DFT results

According to transition-state theory on r2SCAN+rVV10, tricarbonyl(trimethylenemethane)ruthenium adsorbed on a full inhibitor layer of trimethoxy(propyl)silane (bound by Si(nPr)(OMe)3 + H* → SiC5H13O2* + CH4O; 2.8 per nm²), less one molecule per cell, on amorphous SiO2 with 4.1 OH per nm² (1.45 nm² cell) (remark: not checked against measurements; one patch of a glass that a learned potential made; the slab has a lower form; with estimated vibrations) has a Arrhenius activation energy of molecular desorption (250 °C) of 0.73 eV, a log10 of the prefactor of molecular desorption in s⁻¹ (250 °C) of 17.6, a log10 of the rate constant of molecular desorption in s⁻¹ (150 °C) of 8.9, a log10 of the rate constant of molecular desorption in s⁻¹ (250 °C) of 10.6 and a log10 of the rate constant of molecular desorption in s⁻¹ (350 °C) of 11.7.